With HSE06 hybrid DFT, we obtain for amorphous indium magnesium zinc oxide (In:Mg:Zn = 3:1:2 in atomic ratio) with interstitial hydrogen (mean over 3 sites with 1 In + 1 Zn around the site) (remark: a learned potential made the glass; not checked against measurements; in r2SCAN it would probably ionise first at some sites) a lowest elementary-step migration energy of metal-bound H to another metal, charge -1 of 0.70 eV.
With HSE06 (relaxed in HSE06), we obtain for one F atom replacing one O atom in amorphous Ga-Zn oxide (Ga:Zn atomic ratio 1:1) (mean over sites) (remark: a learned potential made the glass; not checked against measurements; a lower hop is often missed; one hop doesn't show how mobile it is) a lowest single-jump migration energy of F (charge +1) of 1.57 eV.
With HSE06 (relaxed in HSE06), we obtain for amorphous indium gallium zinc oxide (In:Ga:Zn = 1:1:2 in atomic ratio) with interstitial fluorine (mean over sites) (remark: a learned potential made the glass; not checked against measurements; a lower hop is often missed; one hop doesn't show how mobile it is) a lowest single-jump migration energy of F (charge -1) of 1.10 eV.